Calculated properties

1. the gas-phase reaction MgI2 → MgI + I: PBE0-D3(BJ) interatomic distance from magnesium to the iodine atom of the leaving ligand in the reactant 2.528 Å, total Wiberg-Mayer bond order to the dissociating ligand 0.49, relaxed bond force constant k_relaxed for the bond that dissociates 143 N/m, Bader charge of the leaving ligand in the reactant -0.80 e, electronic dissociation energy to unrelaxed fragments 351 kJ/mol